Calculated properties

Task: estimate the DFT-r2SCAN result for a hafnium substitutional on niobium (HfNb) in Nb2W2Mo in I4/mmm (25% Hf-doped).
Answer: density of states within about 0.4 eV of the Fermi energy 0.648 states/eV per atom